First-principles data

Q: What does r2SCAN give for Hf₀.₅Zr₀.₅O₂ (polar orthorhombic, No. 29) doped with Sc and V on 9.38% and 9.38% of the cation sites respectively (zero external stress, one Hf₁₃Zr₁₃Sc₃V₃O₆₄ SQS supercell, one domain, index 1 for the long axis and 3 for the polar axis, pointing along P relative to fluorite) (remark: not checked against measurements; uncertain, as one strain is very soft)?
A: The piezoelectric constant d31 is -4.4 pm/V, the piezoelectric constant d32 is -0.9 pm/V, the piezoelectric constant d15 is -12.7 pm/V and the piezoelectric constant d24 is -0.4 pm/V.

Task: estimate the HSE06 result for polar Pca2₁ Hf₀.₅Zr₀.₅O₂ containing Ho on 12.5% of cation sites together with compensating O-site vacancies on 3.12% of O sites (zero external stress, one Hf₁₄Zr₁₄Ho₄O₆₂ SQS supercell, one domain, index 1 for the long axis and 3 for the polar axis, pointing along P relative to fluorite) (remark: not checked against measurements).
Answer: piezoelectric constant d31 1.3 pm/V, piezoelectric constant d32 -2.9 pm/V, piezoelectric constant d15 3.1 pm/V and piezoelectric constant d24 8.7 pm/V

Q: What does r2SCAN give for polar Pca2₁ Hf₀.₅Zr₀.₅O₂ containing Tm on 12.5% of cation sites together with compensating O-site vacancies on 3.12% of O sites (zero external stress, one Hf₁₄Zr₁₄Tm₄O₆₂ SQS supercell, one domain, index 1 for the long axis and 3 for the polar axis, pointing along P relative to fluorite) (remark: not checked against measurements)?
A: The piezoelectric constant d31 is 1.5 pm/V, the piezoelectric constant d32 is -3.2 pm/V, the piezoelectric constant d15 is 3.0 pm/V and the piezoelectric constant d24 is 9.8 pm/V.

Q: What does r2SCAN+rVV10 give for polar orthorhombic (Pca21) Hf0.5Zr0.5O2 with Gd on 6.25% of the cation sites, Ge on 3.12% of the cation sites and compensating vacancies on 1.56% of the O sites (stress-free, one quasi-random Zr15Hf14Gd2GeO63 cell, single domain, axis 1 the long one and 3 along the polarization as counted from fluorite) (remark: not checked against measurements)?
A: The piezoelectric constant d31 is -2.1 pm/V, the piezoelectric constant d32 is -2.4 pm/V, the piezoelectric constant d15 is 1.0 pm/V and the piezoelectric constant d24 is 11.7 pm/V.